Calculated properties

amorphous SiO2 with 4.1 OH per nm², band of the bend of OH bonded to Si (mixed with the motion of the slab's own bonds; the higher in wavenumber of 2 such; one mode per cell) at the reacting site before the step O-H* + SiMe3Cl → O-SiMe2Cl* + CH4, 1.5 nm² cell; DFT (PBEsol) (remark: such values missed their lab check in r2SCAN+rVV10; one small patch, and a learned potential made the glass; less sure, as it couples to atoms that were held); harm. freq. 852 cm^-1